fourth transition state in the aqueous cleavage of the Ge-O bond of Ge(OH)F2-OGe(OH)3 (a cluster model of GeO2) by HF, 3 further explicit waters, etchant at 1 mol/L, associative path; at this point: H transfer; B3LYP-D4/C-PCM; Ge-O distance (bond to the leaving group) 2.104 Å; magnitude of the imaginary frequency 519 cm-1
second transition state in the aqueous cleavage of the Ge-O bond of Ge(OH)3-OSiH3 (a cluster model of SiGe's oxide) by HF2⁻ with NH4⁺, 3 further explicit waters, etchant at 1 mol/L, its parts already together, associative path; at this point: H transfer; B3LYP-D4/C-PCM; Ge-O distance (bond to the leaving group) 1.969 Å; magnitude of the imaginary frequency 31 cm-1
the intermediate in the aqueous cleavage of the Ge-O bond of Ge(OH)3-OSiH3 (a cluster model of SiGe's oxide) by NH2OH (by its O), 3 further explicit waters, etchant at 1 mol/L, associative path; at this point: adduct; B3LYP-D4/C-PCM; Ge-O distance (bond to the leaving group) 1.877 Å
the second intermediate in the aqueous cleavage of the Ge-O bond of GeCl3-OGeH3 (a cluster model of GeO2) by HCl, 3 further explicit waters, etchant at 1 mol/L, its parts already together, associative path; at this point: adduct; B3LYP-D4/C-PCM; Ge-O distance (bond to the leaving group) 2.013 Å
fourth intermediate in the aqueous cleavage of the Ge-O bond of GeF3-OSiH3 (a cluster model of SiGe's oxide) by HF, 3 further explicit waters, etchant at 1 mol/L, associative path; at this point: adduct; B3LYP-D4/C-PCM; Ge-O distance (bond to the leaving group) 2.064 Å
the first intermediate in the aqueous cleavage of the Ge-O bond of GeCl3-OGeH3 (a cluster model of GeO2) by HF2⁻, 3 further explicit waters, etchant at 1 mol/L, associative path; at this point: adduct; B3LYP-D4/C-PCM; Ge-O distance (bond to the leaving group) 1.784 Å; Ge-F distance (new bond) 1.888 Å; angle between the new bond and the bond to the leaving group 90 degrees
TS2 for cleavage of the Ge–O bond of the GeO2 model cluster GeCl(OH)2-OGeH3 by HCl in water, 3 further explicit waters, etchant at 1 mol/L, its parts already together, associative path; at this point: H transfer; B3LYP-D4/C-PCM; Ge-O distance (bond to the leaving group) 1.889 Å; magnitude of the imaginary frequency 605 cm-1
the third transition state in the aqueous cleavage of the Ge-O bond of Ge(OH)3-OSiH3 (a cluster model of SiGe's oxide) by NH3, 3 further explicit waters, etchant at 1 mol/L, associative path; at this point: 2 H transfers; B3LYP-D4/C-PCM; Ge-O distance (bond to the leaving group) 2.001 Å; magnitude of the imaginary frequency 557 cm-1
first TS of Ge-O cleavage (GeO2 cluster model Ge(OH)3-OGeH3, etchant HF with H3O⁺, aqueous), 3 further explicit waters, etchant at 1 mol/L, its parts already together, associative path; at this point: Ge-F forms and 2 H transfers; B3LYP-D4/C-PCM; Ge-O distance (bond to the leaving group) 1.769 Å; magnitude of the imaginary frequency 170 cm-1; Ge-F distance (forming bond) 2.352 Å; angle between the forming bond and the bond to the leaving group 83 degrees
first intermediate in the aqueous cleavage of the Ge-O bond of Ge(OH)3-OSiH3 (a cluster model of SiGe's oxide) by HF2⁻ with NH4⁺, 3 further explicit waters, etchant at 1 mol/L, its parts already together, associative path; at this point: adduct; B3LYP-D4/C-PCM; Ge-O distance (bond to the leaving group) 1.850 Å; Ge-F distance (new bond) 1.923 Å; angle between the new bond and the bond to the leaving group 179 degrees
the first transition state in the aqueous cleavage of the Ge-O bond of Ge(OH)3-OSi(OH)3 (a cluster model of SiGe's oxide) by F⁻, 3 further explicit waters, etchant at 1 mol/L, associative path; at this point: Ge-F forms; B3LYP-D4/C-PCM; Ge-O distance (bond to the leaving group) 1.770 Å; magnitude of the imaginary frequency 114 cm-1; Ge-F distance (forming bond) 2.453 Å; angle between the forming bond and the bond to the leaving group 83 degrees
TS3 structure on the aqueous-phase pathway for Ge–O scission of GeCl2(OH)-OGeH3 (a molecular model of GeO2) by the HF2⁻ anion, 3 further explicit waters, etchant at 1 mol/L, associative path; at this point: Ge-O breaks; B3LYP-D4/C-PCM; Ge-O distance (bond to the leaving group) 2.900 Å; magnitude of the imaginary frequency 47 cm-1
third transition state in the aqueous cleavage of the Ge-O bond of GeF3-OGe(OH)3 (a cluster model of GeO2) by HF with H3O⁺, 3 further explicit waters, etchant at 1 mol/L, its parts already together, associative path; at this point: H transfer; B3LYP-D4/C-PCM; Ge-O distance (bond to the leaving group) 1.931 Å; magnitude of the imaginary frequency 350 cm-1
the second intermediate in the aqueous cleavage of the Ge-O bond of GeF3-OGe(OH)3 (a cluster model of GeO2) by HF2⁻, 3 further explicit waters, etchant at 1 mol/L, associative path; at this point: adduct; B3LYP-D4/C-PCM; Ge-O distance (bond to the leaving group) 1.856 Å
first transition structure for hydrolytic Ge–O bond scission aided by NH3 in Ge(OH)3-OGe(OH)3 (a molecular model of GeO2) in aqueous medium, 3 further explicit waters, etchant at 1 mol/L, associative path; at this point: Ge-O forms and H transfer; B3LYP-D4/C-PCM; Ge-O distance (bond to the leaving group) 1.803 Å; magnitude of the imaginary frequency 733 cm-1; Ge-O distance (forming bond) 2.052 Å; angle between the forming bond and the bond to the leaving group 87 degrees
second transition state (TS2) on the pathway in which HF2⁻ attacks GeCl3-OGeH3 (a cluster representing GeO2) in water and breaks its Ge–O bond, 3 further explicit waters, etchant at 1 mol/L, associative path; at this point: Ge-O forms and H transfer; B3LYP-D4/C-PCM; Ge-O distance (bond to the leaving group) 1.800 Å; magnitude of the imaginary frequency 76 cm-1; Ge-O distance (forming bond) 2.989 Å; angle between the forming bond and the bond to the leaving group 74 degrees
initial intermediate in aqueous-phase Ge–O bond breaking by HCl in the GeCl(OH)2–OGeH3 cluster model of GeO2, 3 further explicit waters, etchant at 1 mol/L, its parts already together, associative path; at this point: adduct; B3LYP-D4/C-PCM; Ge-O distance (bond to the leaving group) 1.796 Å
initial intermediate in aqueous-phase Ge–O bond breaking by H3PO4 in the GeCl(OH)2–OGeH3 cluster model of GeO2, 3 further explicit waters, etchant at 1 mol/L, associative path; at this point: adduct; B3LYP-D4/C-PCM; Ge-O distance (bond to the leaving group) 1.788 Å
second intermediate (Int2) for HF2⁻ attack on Ge(OH)2F-OGe(OH)3 (a cluster representing GeO2) leading to Ge–O bond rupture in water, 3 further explicit waters, etchant at 1 mol/L, associative path; at this point: adduct; B3LYP-D4/C-PCM; Ge-O distance (bond to the leaving group) 1.904 Å
TS2 for cleavage of the Ge–O bond of the GeO2 model cluster GeCl3-OGeH3 by H3PO4 in water, 3 further explicit waters, etchant at 1 mol/L, associative path; at this point: 2 H transfers; B3LYP-D4/C-PCM; Ge-O distance (bond to the leaving group) 1.829 Å; magnitude of the imaginary frequency 554 cm-1
the fourth intermediate in the aqueous cleavage of the Ge-O bond of Ge(OH)2F-OSiH3 (a cluster model of SiGe's oxide) by HF, 3 further explicit waters, etchant at 1 mol/L, associative path; at this point: adduct; B3LYP-D4/C-PCM; Ge-O distance (bond to the leaving group) 2.070 Å
second transition state in the aqueous cleavage of the Ge-O bond of GeCl3-OGeH3 (a cluster model of GeO2) by acid hydrolysis with H3O⁺, 3 further explicit waters, etchant at 1 mol/L, associative path; at this point: H transfer; B3LYP-D4/C-PCM; Ge-O distance (bond to the leaving group) 1.834 Å; magnitude of the imaginary frequency 161 cm-1
the second transition state in the aqueous cleavage of the Ge-O bond of Ge(OH)3-OSiH3 (a cluster model of SiGe's oxide) by two HF, 3 further explicit waters, etchant at 1 mol/L, its parts already together, associative path; at this point: 2 H transfers; B3LYP-D4/C-PCM; Ge-O distance (bond to the leaving group) 1.807 Å; magnitude of the imaginary frequency 320 cm-1
the intermediate in the aqueous cleavage of the Ge-O bond of Ge(OH)3-OSiH3 (a cluster model of SiGe's oxide) by Cl⁻, 3 further explicit waters, etchant at 1 mol/L, associative path; at this point: adduct; B3LYP-D4/C-PCM; Ge-O distance (bond to the leaving group) 1.852 Å; Ge-Cl distance (new bond) 2.514 Å; angle between the new bond and the bond to the leaving group 175 degrees
the first transition state in the aqueous cleavage of the Ge-O bond of GeH2(SiH3)-OH (a cluster model of SiGe) by H3PO4, 3 further explicit waters, etchant at 1 mol/L, associative path; at this point: Ge-O forms and H transfer; B3LYP-D4/C-PCM; Ge-O distance (bond to the leaving group) 1.955 Å; magnitude of the imaginary frequency 309 cm-1; Ge-O distance (forming bond) 2.446 Å; angle between the forming bond and the bond to the leaving group 173 degrees